At the RPA@PBEsol level, ScCo2Sn in P4/mmm, No. 123 (P4/mmm order with 33% unlike pairs) (remark: doubtful: it includes the strain energy of another functional's geometry) shows an E − E(Fm-3m ordering) of 189.8 meV per atom.

At the DFT (r2SCAN) level, HgMg4S5 in I-4, No. 82 (+3% uniaxial strain along [110]) shows a cell volume per atom of 23.4 Å^3/atom.

According to hybrid DFT (HSE06), ZrPdSi in Pnma (at 2 GPa) has a cell volume per atom of 16.1 Å^3/atom.

At the PET-OMat-S (machine-learned potential) level, Ta2Pt in I4/mcm, No. 140 shows a Hill shear modulus of 96.01 GPa, an aggregate Young's modulus Y (VRH) of 252.7 GPa, an elastic constant C11 of 355.3 GPa, an elastic constant C12 of 199.0 GPa, an elastic constant C13 of 110.8 GPa and an elastic constant C33 of 510.5 GPa.

At the AM05 level, Al3In3P2N3Sb in Pmm2 (-0.5% biaxial strain in the (100) plane) shows a DOS within ~0.4 eV of EF of 0.248 states/eV per atom.

According to SevenNet-l3i5 (machine-learned potential), Rh5PtAl6 in Cmmm (remark: without LO-TO splitting) has an ω_max(Γ) of 364 cm^-1.

According to DFT (r2SCAN), Sc4In3Ge in Pmm2, No. 25 has a computed bandgap energy of 0.00 eV.

At the DFT (PBEsol) level, Zn2Pb2GeO8 in C2/m, No. 12 shows an electron band mass of 0.17 m_0.

According to r2SCAN+SOC, CsScS2 in P63/mmc, No. 194 (at 2 GPa) has a hole effective mass mh* harmonically averaged over directions of 0.664 m_0.

According to HSE12s+SOC, Mg3Pd4Al2 in P-3m1, No. 164 has a computed bandgap energy of 0.00 eV.

According to DFT (r2SCAN), Ge5Si8C in R3m (-1% biaxial strain in the (0001) plane) has a cell volume per atom of 19.3 Å^3/atom.

At the DFT (r2SCAN) level, CuAgCdGeSe2Te2 in P1, No. 1 (+2% uniaxial strain along [010], other dimensions held) shows a nearest-neighbor distance averaged over all atoms of 2.528 angstrom, a shortest Ag–neighbor distance in the first coordination shell of 2.646 angstrom and a maximum first-shell bond length around silver of 2.780 angstrom.

At the DFT (r2SCAN) level, PtO2 in Pa-3 shows a cell length a of 4.933 angstrom, a crystallographic density Dx of 12.57 g/cm3, a nearest-neighbor distance averaged over all atoms of 2.016 angstrom, a shortest O–neighbor distance in the first coordination shell of 2.016 angstrom and a maximum first-shell bond length around oxygen of 2.016 angstrom. As measured, PtO2 (P-3m1) has a density of 10.2 g/cm³.

According to DFT (LDA), Al2S2Se in I41md (remark: doubtful: it includes the strain energy of another functional's geometry) has an enthalpy of formation of -1.08 eV per atom.

According to RS-DDH, Mg3WN4 in C2/m, No. 12 (+1% biaxial strain in the (001) plane) has a computed direct band gap of 4.161 eV.

According to DFT (PBEsol), La2MnRu3As4 in P-4m2 (on the lattice of La2MnCo3As4) has a net spin moment of 0.20 μB/atom.

According to DFT (r2SCAN), TiIr2Ga in Fm-3m, No. 225 (remark: doubtful: the cell is unstable against strain in DFT) has an elastic constant C11 of 1.96 GPa, an elastic constant C12 of 369.5 GPa and an elastic constant C44 of 99.70 GPa.

According to DFT (r2SCAN), ZrTiFe2Ir2In2 in P-4m2, No. 115 has a cell volume per atom of 15.5 Å^3/atom.

At the GLLB-SC level, SrSnO3 in Imma (+3.6% uniaxial strain along [010]) shows an electron band mass of 0.34 m_0.

At the DFT (PBEsol) level, niobium(IV) oxide in I41/amd, No. 141 (-3% biaxial strain in the (001) plane) shows a DOS within ~0.2 eV of EF of 0.202 states/eV per atom, an E_strained − E_unstrained of 54.43 meV per atom and an average in-plane stress (tensile positive) of -26.87 GPa.

At the vdW-DF-cx level, NbMo2SiN2 in P4mm, No. 99 shows a DOS within ~0.2 eV of EF of 0.735 states/eV per atom.

At the DFT (PBEsol) level, Hg2Zn3S2Se3 in Imm2, No. 44 (remark: without LO-TO splitting) shows an ω_max(Γ) of 291 cm^-1.

At the TASK level, Hg2ZnSeTe2 in P3m1, No. 156 (at 4 GPa) shows a median optical transition energy of 4.105 eV.

According to SevenNet-l3i5 (machine-learned potential), HMnOF in Cmc21, No. 36 has a cell volume per atom of 11.9 Å^3/atom.